First-principles data

r2SCAN gives W₂Rh₉Zn in P4/mmm a unit-cell parameter a of 3.829 Å and a lattice parameter c of 11.44 Å.